First-principles data

* ordered Hg0.4Zn0.6Te(010) [Cm], t_film = 4.4 Å: DFT (LDA) electron affinity 3.52 eV